| crystal | symmetry | functional | result |
|---|---|---|---|
| CrCmTeO₆ | P-31c | r2SCAN+U | total magnetic moment 4 μB per formula unit; magnetisation μ0M 0.40 T |
| EuCmV₂O₈ | I-4m2 | DFT-r2SCAN | total magnetic moment 0.00 μB per formula unit |